Crystal	Space group	Case	Method	Remark	Result
cleavage of the YCl2(C2H4)–Cl bond in gas-phase YCl3(C2H4)	-	-	r2SCAN-D4//ωB97X-D3(BJ)	not checked against measurements	bond dissociation energy D_0 4.67 eV
monoclinic hafnium dioxide	P2_1/c	Va_O–Sn_Hf center, on the O site with 3 Hf neighbours at a mean 2.08 Å, net spin 0 μB at charge +2 and 1 μB at charge +1, in a metastable form at charge +2	DD-r2SCAN	one charge is never the lowest (negative U)	configuration coordinate displacement ΔQ for the +2/+1 transition 3.79 amu^½ Å; maximum ionic displacement between the +2 and +1 charge states 0.26 Å